Calculated properties

an N vacancy with added H near the interface of Si3N4 on the polar faces of GaN, 1.4 Å into the GaN from interface 1, the Ga face, (0001), of GaN against Si3N4 by HSE06 (remark: one site in one model; the passivant doesn't stay bonded at the defect; the defect moves or rebonds away from this site; its depth differs with its charge; this method missed its lab check) -> thermodynamic charge transition level ε(+2/+1) referenced to the GaN valence band maximum 2.04 eV, thermodynamic charge transition level ε(+1/0) referenced to the GaN valence band maximum 2.17 eV